r2SCAN+rVV10 predicts that non-crystalline Si₀.₇₉B₀.₁N₀.₁₁ (2.330 g/cc) (remark: a learned potential made the glass; this method failed its lab check; its conductivities tend to be low) has a κ_AF(300 K) of 0.756 W/m-K and a thermal diffusivity (300 K) of 0.431 mm²/s.
r2SCAN+rVV10 gives non-crystalline Al₀.₅₅Si₀.₄₅OxNy (N/(N+O) = 0.42) (remark: a learned potential made the glass; this method failed its lab check; its conductivities tend to be low) a 100 K thermal conductivity by the Allen-Feldman (AF) method of 0.513 W/m-K, a 150 K thermal conductivity by the Allen-Feldman (AF) method of 0.811 W/m-K, a 200 K thermal conductivity by the Allen-Feldman (AF) method of 1.04 W/m-K, a 250 K thermal conductivity by the Allen-Feldman (AF) method of 1.20 W/m-K, a 400 K thermal conductivity by the Allen-Feldman (AF) method of 1.49 W/m-K and a 500 K thermal conductivity by the Allen-Feldman (AF) method of 1.59 W/m-K.
r2SCAN+rVV10 gives amorphous Ti82Al18 oxide (remark: a learned potential made the glass; this method failed its lab check; its conductivities tend to be low) a 100 K thermal conductivity by the Allen-Feldman (AF) method of 0.527 W/m-K, a 150 K thermal conductivity by the Allen-Feldman (AF) method of 0.794 W/m-K, a 200 K thermal conductivity by the Allen-Feldman (AF) method of 0.991 W/m-K, a 250 K thermal conductivity by the Allen-Feldman (AF) method of 1.13 W/m-K, a 400 K thermal conductivity by the Allen-Feldman (AF) method of 1.36 W/m-K and a 500 K thermal conductivity by the Allen-Feldman (AF) method of 1.44 W/m-K.
r2SCAN+rVV10 gives non-crystalline Si₀.₈₅Ge₀.₀₉Al₀.₀₆O₁.₉₇ (remark: a learned potential made the glass) a density ρ of 2.379 g/cc, a modulus of elasticity of 64.559 GPa, an average number of nearest neighbors per cation of 4.000, a bond length (mean) of 1.638 angstrom and an energy of formation ΔE_f of -2.863 eV per atom.
r2SCAN+rVV10 predicts that non-crystalline Si₀.₃₇B₀.₃₅H₀.₂₈ (2.081 g/cc) (remark: a learned potential made the glass) has a mean Born charge of B of -0.22 e, a mean Born charge of H of -0.40 e and a mean Born charge of Si of 0.54 e.
r2SCAN+rVV10 predicts that amorphous In66Mg29Ge5 oxide (remark: a learned potential made the glass) has a constant-volume specific heat (harmonic approximation, 100 K) of 0.179 J/g·K, a constant-volume specific heat (harmonic approximation, 150 K) of 0.270 J/g·K, a constant-volume specific heat (harmonic approximation, 200 K) of 0.340 J/g·K, a constant-volume specific heat (harmonic approximation, 250 K) of 0.390 J/g·K, a constant-volume specific heat (harmonic approximation, 300 K) of 0.426 J/g·K and a constant-volume specific heat (harmonic approximation, 400 K) of 0.471 J/g·K.
r2SCAN+rVV10 predicts that non-crystalline Hf₀.₇₂W₀.₂₈O₂.₂₈ (remark: a learned potential made the glass) has a constant-volume specific heat (harmonic approximation, 500 K) of 0.333 J/g·K and a constant-volume specific heat (harmonic approximation, 600 K) of 0.345 J/g·K.
DFT (r2SCAN) predicts that amorphous Mo58Ti16P14Nb12 (remark: a learned potential made the glass) has a density ρ of 8.25 g/cc.